IGZO (space group P2/m), defect pair of a fluorine interstitial and a tungsten substitutional on indium (F_i–W_In), Ga and Zn ordered in rows, charge +1, spin 1/2, on the In site with 6 O at a mean 2.19 Å, about Cs symmetry, nucleus: Zn with 4 O at 1.96 to 2.05 Å, 3.52 Å from the atom with the most spin, mean of 2 alike by HSE06 hybrid DFT (remark: sensitive to the k-mesh; the isotropic part lacks core polarization) → a_iso(⁶⁷Zn) 1.81 MHz, axial component (A∥ − A_iso)/2 of the ⁶⁷Zn hyperfine tensor 0.14 MHz